hydroxylated bixbyite In₂O₃(111) with 3.4 bridging OH/nm², reaction OH* + N2H4 → NHNH2* + H2O (surface group's replacement), 1.78 nm² cell by HSE06-D3(BJ)//r2SCAN+rVV10 (remark: not checked against measurements) => pre-reaction adsorption energy, negative when bound -1.35 eV, reaction energy from separated reactants to separated products -0.35 eV, pre-desorption reaction energy, from separated reactants to adsorbed products -1.00 eV, product desorption energy 0.65 eV
hydroxylated anatase TiO₂(001) surface (4.7 terminal OH/nm²), band of the bend of OH bonded to Ti (mixed with the torsion of OH bonded to Ti; the 3rd highest in wavenumber of 4 such; 2 modes per cell), 1.3 nm² cell by r2SCAN+rVV10 (remark: the real surface's full reconstruction is left out) => contrib. of named motion to band 50 %